ZnGeSbAs (I212121, No. 24); r²SCAN; transverse speed of sound in a polycrystal 2.598 km/s; elastic Debye temperature 292.4 K
Ta8NiPt3 (P422, No. 89); PET-OMat-S (machine-learned potential); transverse speed of sound in a polycrystal 2.340 km/s; elastic Debye temperature 302.0 K
Ta5TiWCo5 (Cm, No. 8); EAM (force field) (remark: not the ground state); transverse speed of sound in a polycrystal 1.614 km/s; elastic Debye temperature 221.4 K
Sc4Te3Se (C2/m, No. 12); PET-MAD-S 1.6 (machine-learned potential); transverse speed of sound in a polycrystal 2.488 km/s; elastic Debye temperature 285.5 K
W4Ru6NiPt (P1, No. 1); MACE-MPA-0 (machine-learned potential); transverse speed of sound in a polycrystal 2.476 km/s; elastic Debye temperature 338.3 K
BeAg2SnTe3S (P1); PET-OMat-S (machine-learned potential); transverse speed of sound in a polycrystal 1.769 km/s; elastic Debye temperature 193.4 K
U3Pd2PtIn3 (P-6, No. 174); MACE-MPA-0 (machine-learned potential); transverse speed of sound in a polycrystal 1.591 km/s; elastic Debye temperature 190.6 K
HfZrIr2W2 (Imm2, No. 44); GGA-PBEsol; transverse speed of sound in a polycrystal 2.435 km/s; elastic Debye temperature 315.2 K
La4PSe2S (I4/mmm, No. 139); GGA-PBEsol; transverse speed of sound in a polycrystal 2.637 km/s; elastic Debye temperature 293.6 K
Ti3SiGe5 (C2, No. 5); PET-MAD-S 1.6 (machine-learned potential); transverse speed of sound in a polycrystal 3.457 km/s; elastic Debye temperature 456.8 K
MnFeNi5Ga (Amm2); r²SCAN (remark: doubtful); transverse speed of sound in a polycrystal 2.804 km/s; elastic Debye temperature 415.2 K
Cd5ZnS4TeSe (Pm); Stillinger-Weber (force field); transverse speed of sound in a polycrystal 2.612 km/s; elastic Debye temperature 292.4 K
Al2TeSSe (Cc, No. 9); r²SCAN; transverse speed of sound in a polycrystal 2.250 km/s; elastic Debye temperature 242.4 K
Cs4PdPtTe4 (C2/m, No. 12); PET-OMAD-S (machine-learned potential); transverse speed of sound in a polycrystal 1.112 km/s; elastic Debye temperature 111.6 K
Nb4CoIr3Pb4 (P-43m); HISS; transverse speed of sound in a polycrystal 2.353 km/s; elastic Debye temperature 291.1 K
PdAsN (P213, No. 198); PET-MAD-S 1.6 (machine-learned potential); transverse speed of sound in a polycrystal 3.164 km/s; elastic Debye temperature 439.7 K